Simulation summary

1. reaction Rh(MeCp)(chd)* → Rh(chd)* + (MeCp)* on Rh(111) precovered with 7.6 CO per nm², 1.57 nm² cell, chd: 1,3-cyclohexadiene: optB88-vdW//rev-vdW-DF2 (remark: the same calculation in rev-vdW-DF2 missed its lab check on clean surfaces' barriers; any barrier to entering the layer is left out; the saddle is mainly another motion than the bond's breaking) transition-state energy referenced to the vapor-phase reactant -1.77 eV
2. reaction Ru(cymene)(chd)* → Ru(cyclo[CH2CHCHCHCHCH])(cymene)* + H* on Ru(10-15) precovered with 5.9 O per nm², 1.69 nm² cell, chd: 1,3-cyclohexadiene, cymene: p-cymene: r2SCAN+rVV10//rev-vdW-DF2 (remark: the same calculation in rev-vdW-DF2 missed its lab check on clean surfaces' barriers; the barrier may be far too high, as the path may not begin at the reactant's lowest pose; the layer rearranges into a higher form than its reference, and a lower one may exist; the search may have missed a lower arrangement of the layer) transition-state energy referenced to the vapor-phase reactant -2.95 eV
3. Mo(CH2CHCH2)4* → Mo(CH2CHCH2)3(CH2CHCH)* + H* on Mo(110) precovered with 2.9 CH2CHCH2/nm², lateral cell area: 1.75 nm²: r2SCAN+rVV10//rev-vdW-DF2 (remark: the same calculation in rev-vdW-DF2 missed its lab check on clean surfaces' barriers; the layer rearranges into a higher form than its reference, and a lower one may exist; the search may have missed a lower arrangement of the layer; a lower path may have been missed; any barrier to entering the layer is left out) transition-state energy referenced to the vapor-phase reactant -0.50 eV
4. the reaction Co(acac)2* → Co(CH3C(O)CHC(CH2)O)(acac)* + H* on Si-terminated CoSi2(111) precovered with 4.7 I per nm², 1.49 nm² cell, acac: acetylacetonate: RPBE//rev-vdW-DF2 (remark: the layer rearranges into a higher form than its reference, and a lower one may exist) transition-state energy referenced to the vapor-phase reactant 3.00 eV
5. reaction Ni(acac)2* → Ni(CH3C(O)CHC(CH2)O)(acac)* + H* on Ni/Si-terminated NiSi(111) precovered with 5.2 Cl per nm², 1.54 nm² cell, acac: acetylacetonate: RPBE//rev-vdW-DF2 (remark: the layer rearranges into a higher form than its reference, and a lower one may exist; the search may have missed a lower arrangement of the layer; any barrier to entering the layer is left out) transition-state energy referenced to the vapor-phase reactant 3.13 eV
6. the reaction Ti(CH3)2Cp2* → Ti(CH2)(CH3)Cp2* + H* on Si-terminated C54-TiSi2(111) precovered with 17.6 Ti per nm², 1.82 nm² cell: optB88-vdW//rev-vdW-DF2 (remark: the same calculation in rev-vdW-DF2 missed its lab check on clean surfaces' barriers; the program warned about an electronic state) transition-state energy referenced to the vapor-phase reactant -2.51 eV
7. elementary step Nb(CH3)3Cl2* ⟶ Nb(CH3)2Cl2* + CH3* on NbSi2(10-12) (Si termination) precovered with 6.5 CH3/nm², lateral cell area: 1.53 nm²: rev-vdW-DF2 (remark: this method missed its lab check on clean surfaces' barriers; the barrier may be far too high, as the path may not begin at the reactant's lowest pose; the saddle has no imaginary mode on a rigid slab; the surface itself rearranges; the layer rearranges into a higher form than its reference, and a lower one may exist; may include a further rebuilding of the surface) transition-state energy referenced to the vapor-phase reactant 0.96 eV
8. HCOOH* dissociation to HCOO* and H* on the Ir(211) surface at a Cp precoverage of 1.6 nm⁻², lateral cell area: 1.82 nm²: optB88-vdW//rev-vdW-DF2 (remark: the same calculation in rev-vdW-DF2 missed its lab check on clean surfaces' barriers; any barrier to entering the layer is left out) transition-state energy referenced to the vapor-phase reactant -0.94 eV
9. the reaction Al(C2H5)2(EtCp)* → Al(C2H5)(EtCp)* + C2H5* on Al-terminated Ni2Al3(10-11): optB88-vdW//rev-vdW-DF2 (remark: the same calculation in rev-vdW-DF2 missed its lab check) transition-state energy referenced to the vapor-phase reactant -1.43 eV
10. reaction AlH2(EtCp)* → AlH2* + (EtCp)* on Al/Ru-terminated RuAl(110): r2SCAN+rVV10//rev-vdW-DF2 (remark: the same calculation in rev-vdW-DF2 missed its lab check; close to its periodic image, so may depend on the cell's size; the barrier may be too low, as DFT didn't follow the whole path; the slab's lower magnetic state isn't used) transition-state energy referenced to the vapor-phase reactant -3.76 eV
11. the reaction Si3H8* → SiH3SiH2* + SiH3* on Si-terminated MnP-type RhSi(011) (axes b < a < c) precovered with 4.4 PF3 per nm², 1.58 nm² cell: optB88-vdW//rev-vdW-DF2 (remark: the same calculation in rev-vdW-DF2 missed its lab check on clean surfaces' barriers; only an estimate, as no saddle converged) transition-state energy referenced to the vapor-phase reactant 0.19 eV
12. cleavage of SiH2I2* into SiH2I* + I* on a tetragonal MoSi2(112) slab terminated by Si and pre-covered by 4.0 PF3 per nm², lateral cell area: 1.24 nm²: rev-vdW-DF2 (remark: this method missed its lab check on clean surfaces' barriers; the layer has a lower arrangement that the search missed; the surface itself rearranges; counts from the reactant's rearranged layer; the top may be too high, as its layer is in a higher form than the reactant's; the search may have missed a lower arrangement of the layer; any barrier to entering the layer is left out; only an estimate, as no saddle converged) transition-state energy referenced to the vapor-phase reactant -0.18 eV
13. reaction Pt(CH3)3(Cp)* → Pt(CH3)3* + (Cp)* on Si-terminated PtSi(011) (axes b < a < c) precovered with 17.7 Pt per nm², lateral cell area: 1.58 nm²: rev-vdW-DF2 (remark: this method missed its lab check on clean surfaces' barriers; the barrier may be far too high, as the path may not begin at the reactant's lowest pose; the surface itself rearranges) transition-state energy referenced to the vapor-phase reactant -1.48 eV
14. dissociation of adsorbed CoH(PF3)4 into adsorbed Co(PF3)4 and H on N(CH3)2-precovered Co/Si-terminated CoSi(100) (2.6 N(CH3)2/nm²), lateral cell area: 1.56 nm²: optB88-vdW//rev-vdW-DF2 (remark: the same calculation in rev-vdW-DF2 missed its lab check on clean surfaces' barriers) transition-state energy referenced to the vapor-phase reactant -0.47 eV
15. reaction NiCp(NO)* → Ni(cyclo[CCHCHCHCH])(NO)* + H* on Ni-terminated δ-Ni2Si(100) (axes b < a < c) precovered with 7.6 H per nm², lateral cell area: 1.05 nm²: r2SCAN+rVV10//rev-vdW-DF2 (remark: the same calculation in rev-vdW-DF2 missed its lab check on clean surfaces' barriers; the barrier may be too high, as the path starts above the reactants' lowest state; the layer rearranges into a higher form than its reference, and a lower one may exist) transition-state energy referenced to the vapor-phase reactant -0.92 eV, change in apparent activation energy relative to the clean surface, both measured from the gas phase 1.30 eV
16. reaction IrCl(CO)3* → IrCl(CO)2* + CO* on Si-terminated IrSi(011) (axes b < a < c) precovered with 7.6 CH3 per nm², lateral cell area: 1.57 nm²: rev-vdW-DF2 (remark: this method missed its lab check on clean surfaces' barriers; the layer rearranges into a higher form than its reference, and a lower one may exist; any barrier to entering the layer is left out) transition-state energy referenced to the vapor-phase reactant 0.24 eV